Simulation summary

At the PBEsol on HSE06 geometries level, Al on Ga's site next to Fe on Ga's site in wurtzite GaN in P63mc (charge 0, spin 5/2, about C1 symmetry, nucleus: Ga with 4 N at 1.94 to 1.95 Å, 3.2 Å from the atom with the most spin, mean of 2 alike) (remark: the isotropic part lacks core polarization) shows a gallium-69 contact hyperfine constant of 10.3 MHz and an anisotropic part (A∥ − a_iso)/2 of the ⁶⁹Ga hyperfine interaction of 1.18 MHz.